Simulation summary

Q: What does HSE12 give for ZrTi4MoN6 (P3m1)?
A: The mean atomic volume is 9.7 A^3/atom.

Task: estimate the vdW-DF-C09 result for cubic Ba₂ZrPbO₆ (Fm3̄m).
Answer: mean atomic volume 15.4 A^3/atom